| formula | symmetry | system | method | nearest-neighbour Fe–N distance, charge state -1 [angstrom] | off-center distance of the Fe dopant, charge state -1 [angstrom] | nearest-neighbour Fe–N distance, charge state -3 [angstrom] | off-center distance of the Fe dopant, charge state -3 [angstrom] | nearest-neighbour Fe–N distance, charge state -4 [angstrom] | off-center distance of the Fe dopant, charge state -4 [angstrom] |
|---|---|---|---|---|---|---|---|---|---|
| Si2CN4 | Aea2 | Fe on C's site | DD-RSH-CAM | 1.74 | 0.91 | 1.80 | 1.03 | 1.88 | 1.09 |